Calculated properties

amorphous indium-zinc oxide (1:5 In:Zn), 12 In atoms, defect-free, melt-quenched sample 4
functional: HSE06 on r2SCAN geometries
remark: such values missed their lab check, which had only other elements; a learned potential made the glass
mean absolute ¹¹⁵In quadrupolar coupling constant C_Q over all sites: 178 MHz
mean indium-115 quadrupolar coupling magnitude C_Q for the 10 atoms with 5 oxygen nearest neighbours: 192 MHz